First-principles data

Task: estimate the HSE06 on r2SCAN geometries result for a Ga atom (bonded to 4 O; 3.85 Å from the defect) at an O vacancy holding one H (charge +1; as H on metal; the missing O was bonded to 1 In, 1 Ga and 1 Zn; nearest metals In at 2.1 Å, Zn at 2.4 Å, Ga at 3.3 Å, In at 3.5 Å and Zn at 3.7 Å) in amorphous InGaZnO₄ with a low mass density of 5.24 g cm⁻³ (remark: such values missed their lab check; a learned potential made the glass; includes a lasting rearrangement of the glass).
Answer: ⁷¹Ga quadrupolar coupling constant C_Q -18.0 MHz